Computed values

Sc6O [P-31m]
functional: HSE06
remark: without LO-TO splitting
highest zone-center phonon frequency: 340 cm⁻¹

hexagonal SnAuBa [P6$_{3}$/mmc, No. 194], +1.5% equibiaxial strain in (11$\bar{2}$0), other strain components zero
functional: PBEsol
remark: without LO-TO splitting
highest zone-center phonon frequency: 147 cm⁻¹

PbHgSe2 [P3m1]
functional: PBEsol
remark: without LO-TO splitting
highest zone-center phonon frequency: 173 cm⁻¹

trigonal PbBe$_{3}$S$_{3}$Se [P3m1, No. 156]
functional: SevenNet-0+D3(BJ) (machine-learned potential)
remark: without LO-TO splitting
highest zone-center phonon frequency: 676 cm⁻¹

tetragonal RhCo$_{4}$ [I4/m, No. 87], under biaxial strain of +2% in the (001) plane
functional: r2SCAN
remark: without LO-TO splitting
highest zone-center phonon frequency: 235 cm⁻¹

RbCuS [I4/mmm]
functional: PBEsol
remark: without LO-TO splitting
highest zone-center phonon frequency: 423 cm⁻¹

trigonal Zn$_{3}$Mg$_{3}$Se$_{4}$Te$_{2}$ [P3m1, No. 156]
functional: PET-OMat-S (machine-learned potential)
remark: without LO-TO splitting
highest zone-center phonon frequency: 295 cm⁻¹

orthorhombic Pb$_{3}$Rh$_{5}$ [Cmmm, No. 65]
functional: r2SCAN
remark: without LO-TO splitting
highest zone-center phonon frequency: 200 cm⁻¹

hexagonal iron monoboride (FeB) [P$\bar{6}$m2, No. 187]
functional: PBEsol
remark: without LO-TO splitting
highest zone-center phonon frequency: 656 cm⁻¹

rhombohedral CuCaBaGe [R3m, No. 160]
functional: PET-OMat-S (machine-learned potential)
remark: without LO-TO splitting
highest zone-center phonon frequency: 182 cm⁻¹

tetragonal ZnPb$_{2}$SeTe$_{2}$ [I$\bar{4}$m2, No. 119]
functional: PET-MAD-S 1.6 (machine-learned potential)
remark: without LO-TO splitting
highest zone-center phonon frequency: 174 cm⁻¹

cubic Ca$_{4}$LiB$_{3}$N$_{6}$ [Im$\bar{3}$m, No. 229], using the LiSr$_{4}$B$_{3}$N$_{6}$ cell parameters
functional: PBEsol
remark: without LO-TO splitting
highest zone-center phonon frequency: 1639 cm⁻¹

trigonal Zn$_{2}$Sc$_{3}$Ge [P$\bar{3}$m1, No. 164]
functional: HSE06
remark: without LO-TO splitting
highest zone-center phonon frequency: 254 cm⁻¹

TiNbMn4 [F-43m]
functional: PBEsol
remark: without LO-TO splitting
highest zone-center phonon frequency: 370 cm⁻¹

trigonal V$_{2}$WSiC$_{4}$ [P3m1, No. 156]
functional: PBEsol
remark: without LO-TO splitting
highest zone-center phonon frequency: 755 cm⁻¹

Ni3InSn2 [P6/mmm]
functional: PBEsol
remark: without LO-TO splitting
highest zone-center phonon frequency: 254 cm⁻¹

trigonal SnHf$_{2}$SSe$_{5}$ [P3m1, No. 156]
functional: HSE06+D3(BJ)
remark: without LO-TO splitting
highest zone-center phonon frequency: 314 cm⁻¹

cubic barium aluminum tantalate (Ba$_{2}$AlTaO$_{6}$) [Fm$\bar{3}$m, No. 225], under uniaxial strain of +1.5% in the [001] direction
functional: r2SCAN
remark: without LO-TO splitting
highest zone-center phonon frequency: 781 cm⁻¹

β-molybdenum digermanide [I4/mmm, No. 139]
functional: PET-MAD-S 1.6 (machine-learned potential)
remark: without LO-TO splitting
highest zone-center phonon frequency: 252 cm⁻¹

orthorhombic WTi [Cmmm, No. 65]
functional: r2SCAN
remark: without LO-TO splitting
highest zone-center phonon frequency: 240 cm⁻¹

trigonal LaLi$_{3}$Sb$_{2}$ [P$\bar{3}$m1, No. 164], using the Li$_{3}$LaBi$_{2}$ cell parameters
functional: optB88-vdW
remark: without LO-TO splitting
highest zone-center phonon frequency: 364 cm⁻¹

cubic LuMg$_{3}$ [Fm$\bar{3}$m, No. 225]
functional: r2SCAN
remark: without LO-TO splitting
highest zone-center phonon frequency: 248 cm⁻¹

tetragonal platinum monosulfide (PtS) [P4$_{2}$/mmc, No. 131], under uniaxial strain of -1.5% in the [100] direction
functional: PBEsol
remark: without LO-TO splitting
highest zone-center phonon frequency: 479 cm⁻¹

tetragonal CdZn$_{4}$S$_{5}$ [I$\bar{4}$m2, No. 119]
functional: r2SCAN
remark: without LO-TO splitting
highest zone-center phonon frequency: 332 cm⁻¹

rhombohedral calcium zirconium oxide (CaZrO$_{3}$) [R$\bar{3}$, No. 148]
functional: MACE-MPA-0 (machine-learned potential)
remark: without LO-TO splitting
highest zone-center phonon frequency: 615 cm⁻¹

tetragonal ZnIr$_{2}$V [P4/mmm, No. 123]
functional: PET-OMat-S (machine-learned potential)
remark: without LO-TO splitting
highest zone-center phonon frequency: 270 cm⁻¹

ZrRu2Sn [Fm-3m], +1% biaxial strain in the (001) plane, other dimensions held
functional: r2SCAN
remark: without LO-TO splitting
highest zone-center phonon frequency: 210 cm⁻¹

rhombohedral AlIn$_{2}$ScN$_{4}$ [R$\bar{3}$m, No. 166], at p = 2 GPa
functional: r2SCAN
remark: without LO-TO splitting
highest zone-center phonon frequency: 669 cm⁻¹

HfPtNi2 [P4/mmm]
functional: HSE12s
remark: without LO-TO splitting
highest zone-center phonon frequency: 230 cm⁻¹

trigonal ZnPb$_{2}$I$_{6}$ [P$\bar{3}$1m, No. 162]
functional: rev-vdW-DF2
remark: doubtful: the pseudopotential, basis or grid may have caused an error; without LO-TO splitting
highest zone-center phonon frequency: 162 cm⁻¹

rhombohedral NiPtHf$_{2}$Ge$_{2}$ [R3m, No. 160], using the Ti$_{2}$PtNiGe$_{2}$ cell parameters
functional: CAM-B3LYP
remark: without LO-TO splitting
highest zone-center phonon frequency: 303 cm⁻¹

triclinic HgAgNaGeSSe$_{3}$ [P1, No. 1]
functional: HSE06
remark: without LO-TO splitting
highest zone-center phonon frequency: 368 cm⁻¹